Crystal & Case & Theory & Remark & Result \\
\hline
ferroelectric orthorhombic HfO$_{2}$ & silicon–scandium defect pair (Si$_\text{Hf}$–Sc$_\text{Hf}$), charge -2, spin 1/2, about C1 symmetry, nucleus: O with 1 Si at 1.68 Å and 2 Hf at 2.17 to 2.22 Å, 1.68 Å from the atom with the most spin & r2SCAN on HSE06 geometries & the electron may be partly the host's own; in a test radical the isotropic part was over 25% off the all-electron value & isotropic ¹⁷O hyperfine coupling a -69.9 MHz; axial ¹⁷O hyperfine coupling b (A∥ = a + 2b) -10.6 MHz \\
sapphire (Al$_{2}$O$_{3}$) & substitutional platinum on the aluminum site (Pt$_\text{Al}$), charge +2, spin 1/2, about C1 symmetry, nucleus: O with 3 Al at 1.89 to 2.18 Å and 1 Pt at 1.90 Å, 1.9 Å from the atom with the most spin & PBEsol on HSE06 geometries & - & isotropic ¹⁷O hyperfine coupling a -11.5 MHz; axial ¹⁷O hyperfine coupling b (A∥ = a + 2b) -39.0 MHz; quadrupole coupling eQVzz/h of ¹⁷O 4.98 MHz; net spin on the atom (in its Voronoi cell) 0.238 electrons \\